{"compound": "Ga_As near the Al2O3/cation-terminated In0.5Ga0.5As(001) interface", "system": "in In0.5Ga0.5As, 7.9 Å from Al2O3/In0.5Ga0.5As interface 2, lower cation-terminated In0.5Ga0.5As(001) face, site coordinated by 2 Ga and 2 In", "method": "HISS", "remark": "one site in one model; one charge is only metastable; not converged with the cell's size; the same calculation in HSE06 missed its lab check", "trap energy E_T − E_V for the +2/+1 transition, with respect to the In0.5Ga0.5As valence band [eV]": -0.31}